According to r²SCAN+rVV10, In₃AlN₄ (space group P-43m, No. 215) has a computed min. direct gap of 0.858 eV. At the PET-MAD-S 1.6 (machine-learned potential) level, MgCuAgHfTe₄ (space group I-4, No. 82) shows a formation energy of -0.54 eV per atom. At the SevenNet-l3i5 (machine-learned potential) level, VMo₂Co₉ (space group P-3m1, No. 164) shows a formation energy of -0.10 eV per atom. According to WC, cubic BaFeO₃ (at 6 GPa) has a density of states within about 0.2 eV of the Fermi energy of 0.216 states/eV per atom, a spin polarisation in the vicinity of the Fermi level of -21.09 % and a maximum site-projected spin moment of 2.857 μ_B. According to HSE03, Pb₄SSeTe₂ (space group P3m1, No. 156) (remark: doubtful) has an electron effective mass m* of 0.28 m_0. According to r²SCAN+SOC, CsK2Cu3As2 (space group R-3m) (at 4 GPa) has a computed Eg of 0.91 eV. According to r²SCAN, RbLiI₂ (space group Immm, No. 71) has a maximum zone-centre vibrational frequency of the computational cell of 323.7 cm⁻¹. At the PET-OMAD-S (machine-learned potential) level, Ga₃AlP₂As₂ (space group Fmm2, No. 42) (+5.4% shear strain between [010] and [001]) shows a strain energy of 10.42 meV per atom and a shearing stress of 2.864 GPa. According to GGA-PBEsol, GaAlBAs₃ (space group P3m1, No. 156) has a bulk modulus K of 82 GPa. At the r²SCAN level, BaTa2As2O11 (space group R-3m) shows an atomic volume of 15.6 Å³ per atom. According to r²SCAN, VTaGe4 (space group C2/m) (at 20 GPa) has an atomic volume of 13.8 Å³ per atom. At the r²SCAN level, Al₅AgSe₈ (space group F-43m, No. 216) shows an electron effective mass m* of 0.14 m_0.